| formula | space group | theory | remark | ΔH_f [eV/atom] |
|---|---|---|---|---|
| InCuSe | Pma2, No. 28 | LDA | doubtful: it includes the strain energy of another functional's geometry | 0.04 |
| YAl2InN4 | I-4m2, No. 119 | r2SCAN+SOC | doubtful: it includes the strain energy of another functional's geometry | -0.95 |
| Ga4BAs2Sb3 | R3m, No. 160 | GGA-PBE | - | -0.04 |
| Ge5SiN8 | Pm, No. 6 | r²SCAN | doubtful: it includes the strain energy of another functional's geometry | -0.33 |